Simulation summary

Task: estimate the r²SCAN result for Zn6Cu6Mg (Immm).
Answer: electrons per atom (filled shells, Cu 3d) 9.8, band centre from the Fermi level (filled shells, Cu 3d) -3.29 eV, electrons per atom (filled shells, Zn 3d) 10 and band centre from the Fermi level (filled shells, Zn 3d) -7.56 eV

Task: estimate the r2SCAN+rVV10 result for InTlICl (R3m).
Answer: electrons per atom (filled shells, I 5p) 5.2, band centre from the valence band top (filled shells, I 5p) -2.48 eV, electrons per atom (filled shells, Cl 3p) 5.4 and band centre from the valence band top (filled shells, Cl 3p) -3.31 eV

Q: What does r²SCAN give for KOsP2O8 (R-3)?
A: The electrons per atom (filled shells, K 3p) is 6.0, the band centre from the valence band top (filled shells, K 3p) is -11.59 eV, the electrons per atom (filled shells, Os 5d) is 5.3, the band centre from the valence band top (filled shells, Os 5d) is -4.60 eV, the electrons per atom (filled shells, P 3p) is 1.1 and the band centre from the valence band top (filled shells, P 3p) is -6.01 eV.

Q: What does r²SCAN give for Ba5In2Al2IrO13Cl (P63/mmc)?
A: The electrons per atom (filled shells, Al 3p) is 0.8, the band centre from the valence band top (filled shells, Al 3p) is -3.53 eV, the electrons per atom (filled shells, Ir 5d) is 6.3, the band centre from the valence band top (filled shells, Ir 5d) is -4.27 eV, the electrons per atom (filled shells, O 2p) is 5.1 and the band centre from the valence band top (filled shells, O 2p) is -2.77 eV.

Q: What does r2SCAN+U give for V2Mn2SrO8 (I41cd)?
A: The electrons per atom (filled shells, Mn 3d) is 5.1, the band centre from the valence band top (filled shells, Mn 3d) is -2.42 eV, the electrons per atom (filled shells, V 3d) is 2.9, the band centre from the valence band top (filled shells, V 3d) is -4.41 eV, the electrons per atom (filled shells, O 2p) is 5.0 and the band centre from the valence band top (filled shells, O 2p) is -3.60 eV.

Task: estimate the r²SCAN result for MgCa3Li2Si2N6 (C2/m).
Answer: electrons per atom (filled shells, Si 3p) 1.1, band centre from the valence band top (filled shells, Si 3p) -3.94 eV, electrons per atom (filled shells, N 2p) 4.7 and band centre from the valence band top (filled shells, N 2p) -2.21 eV

Task: estimate the r2SCAN+rVV10 result for C13H13NO6 (P-1).
Answer: electrons per atom (filled shells, C 2p) 2.7, band centre from the valence band top (filled shells, C 2p) -4.86 eV, electrons per atom (filled shells, H 1s) 0.7, band centre from the valence band top (filled shells, H 1s) -5.18 eV, electrons per atom (filled shells, O 2p) 4.4 and band centre from the valence band top (filled shells, O 2p) -3.61 eV

Q: What does r²SCAN give for Al10Mg2La (Fmmm)?
A: The electrons per atom (filled shells, La 5d) is 2.4, the band centre from the Fermi level (filled shells, La 5d) is -2.52 eV, the electrons per atom (filled shells, La 4f) is 0.2, the band centre from the Fermi level (filled shells, La 4f) is -1.03 eV, the electrons per atom (filled shells, Al 3p) is 2.2 and the band centre from the Fermi level (filled shells, Al 3p) is -3.84 eV.